| compound | space group | case | functional | ionization potential (IP) [eV] |
|---|---|---|---|---|
| beta-Ga<sub>2</sub>O<sub>3</sub> | C2/m | (100) surface, 18.2-Å-thick slab | PBE0@PBE | 8.77 |